- HfZrS4, sheet: r2SCAN+rVV10 CBM depth below vacuum 5.20 eV
- Sb₂S₃, free-standing 2D crystal, +4.8% uniaxial strain along the shortest lattice vector: MS2 CBM depth below vacuum 5.40 eV
- In₂TeSe, free-standing 2D crystal: LDA (remark: doubtful) CBM depth below vacuum 4.59 eV
- ZrNBr, free-standing 2D crystal, biaxially strained in plane by -1%: LDA CBM depth below vacuum 4.64 eV
- GeYSbTe₄, free-standing 2D crystal: r2SCAN (remark: doubtful) CBM depth below vacuum 5.46 eV
- Sb₄S₃Te₃, free-standing 2D crystal: r2SCAN CBM depth below vacuum 4.83 eV
- NiBr₂, free-standing 2D crystal, uniaxial strain of +2% in the sheet plane, transverse to the shortest primitive vector: PBE CBM depth below vacuum 5.24 eV
- MoSSe, free-standing 2D crystal: LDA (remark: doubtful) CBM depth below vacuum 4.51 eV
- Bi3SbSe2Te4, sheet, +0.75% biaxial strain in its plane: RPBE (remark: doubtful) CBM depth below vacuum 4.68 eV
- Hf₃S₄Se₂, free-standing 2D crystal: LDA CBM depth below vacuum 5.34 eV
- BaSb₂Te₄, free-standing 2D crystal, keeping the PbSb₂Te₄ lattice: r2SCAN CBM depth below vacuum 4.18 eV
- Al₂SeS, free-standing 2D crystal, biaxially strained in plane by +1%: r2SCAN CBM depth below vacuum 3.86 eV
- TlBr, free-standing 2D crystal: PBEsol CBM depth below vacuum 2.45 eV
- PbSnO2, sheet, +2% uniaxial strain in its plane, at right angles to a shortest lattice vector: MS2 CBM depth below vacuum 2.26 eV
- In₂SeS, free-standing 2D crystal: PBE0@PBE CBM depth below vacuum 3.73 eV
- BiSbS₃, free-standing 2D crystal, uniaxially strained in-plane by +1.5%, normal to a shortest lattice vector, remaining dimensions unchanged: PBE (remark: doubtful) CBM depth below vacuum 5.38 eV
- Bi₅SbSeTe₈, free-standing 2D crystal: revPBE+D3(BJ) CBM depth below vacuum 4.47 eV
- WSeTe, free-standing 2D crystal: r2SCAN (remark: doubtful) CBM depth below vacuum 4.08 eV
- WMoO₆, free-standing 2D crystal, biaxially strained in plane by +4.5%: PBE (remark: doubtful) CBM depth below vacuum 6.98 eV
- CrPS4, sheet: HSE06 CBM depth below vacuum 4.49 eV
- WMo₃S₈, free-standing 2D crystal, +4.5% uniaxial strain along the shortest lattice vector: PBEsol CBM depth below vacuum 4.40 eV
- CdSn3O4, sheet, +2% uniaxial strain in its plane, at right angles to a shortest lattice vector: PBEsol (remark: doubtful) CBM depth below vacuum 2.73 eV
- In₂GaAl₃S₉, free-standing 2D crystal: HSEsol (remark: doubtful) CBM depth below vacuum 5.34 eV
- CdSe, sheet: HSE06 (remark: doubtful) CBM depth below vacuum 4.39 eV
- GeSb₂Se₄, free-standing 2D crystal, biaxially strained in plane by -1.5%: LDA (remark: doubtful) CBM depth below vacuum 5.40 eV
- In₆TeSSe₄, free-standing 2D crystal: HSE06@PBE (remark: doubtful) CBM depth below vacuum 4.09 eV
- WMoS₄, free-standing 2D crystal: HSE06@PBE CBM depth below vacuum 3.61 eV
- InSbSTe₂, free-standing 2D crystal: PBE (remark: doubtful) CBM depth below vacuum 4.37 eV
- In₂ClBr, free-standing 2D crystal, biaxially strained in plane by +1%: r2SCAN (remark: doubtful) CBM depth below vacuum 2.50 eV
- WSSe, free-standing 2D crystal: HSEsol (remark: doubtful) CBM depth below vacuum 4.05 eV
- Ga₂SeS, free-standing 2D crystal, biaxially strained in plane by -0.5%: LDA (remark: doubtful) CBM depth below vacuum 3.99 eV
- Bi₂Se₂Te, free-standing 2D crystal, biaxially strained in plane by +2%: r2SCAN CBM depth below vacuum 5.00 eV